NaSnGaF<sub>6</sub> (space group P312, No. 149), neutral V<sub>F</sub> defect, 27-atom simulation cell, with respect to the elemental phases by WC (remark: doubtful: it includes the strain energy of another functional's geometry) -> E<sub>f</sub> 5.33 eV
Pb<sub>4</sub>Sn<sub>3</sub>S<sub>7</sub> (space group Imm2, No. 44), neutral V<sub>Pb</sub> defect (site 3 of 4), 28-atom simulation cell, with respect to the elemental phases by r2SCAN -> E<sub>f</sub> 1.29 eV
Mo<sub>9</sub>NiSi<sub>6</sub> (space group C2, No. 5), neutral V<sub>Mo</sub> defect (6-fold site), 32-atom simulation cell, with respect to the elemental phases by SOGGA11 (remark: doubtful: it includes the strain energy of another functional's geometry) -> E<sub>f</sub> -0.29 eV
In<sub>3</sub>Ga<sub>3</sub>As<sub>2</sub>Sb<sub>4</sub> (space group P3m1, No. 156), neutral V<sub>Ga</sub> defect (site 3 of 3), 36-atom simulation cell, with respect to the elemental phases by r2SCAN+D4 (remark: doubtful) -> E<sub>f</sub> 2.49 eV
Ta<sub>3</sub>TiVC<sub>5</sub> (space group R3m, No. 160), neutral v<sub>C</sub> defect (site 4 of 5), 40-atom simulation cell, with respect to the elemental phases by mBEEF (remark: doubtful: it includes the strain energy of another functional's geometry) -> E<sub>f</sub> 0.94 eV
YAgHfS<sub>4</sub> (space group Imma, No. 74), neutral Ag<sub>Y</sub> defect, 28-atom simulation cell, with respect to the elemental phases by r2SCAN -> E<sub>f</sub> 7.15 eV
Ti<sub>2</sub>Pd<sub>9</sub>Ge (space group P4/mmm, No. 123), neutral V<sub>Ge</sub> defect, 48-atom simulation cell, with respect to the elemental phases by BEEF-vdW (remark: doubtful: it includes the strain energy of another functional's geometry) -> E<sub>f</sub> 1.61 eV
Ba<sub>3</sub>Sc<sub>2</sub>NbO<sub>9</sub> (space group P-3m1, No. 164), neutral H<sub>i</sub> defect, 30-atom simulation cell, with respect to the elemental phases by PBEsol -> E<sub>f</sub> -1.65 eV